Computed values

| compound | symmetry | system | functional | remark | net spin magnetization integrated over the cell [μ_B] | maximum atom-resolved spin moment [μ_B] |
|---|---|---|---|---|---|---|
| AlBN2 | #156 | neutral missing boron atom (site 2 of 2), -2% biaxial epitaxial strain on (0001) (ordered-phase indexing), 32-atom simulation cell | DFT (PBEsol) | - | 1 | 0.203 |
| Al2Sc5N7 | #12 | neutral missing scandium atom (site 2 of 3), 42-atom host supercell | DFT (PBEsol) | doubtful | 0.437 | 0.056 |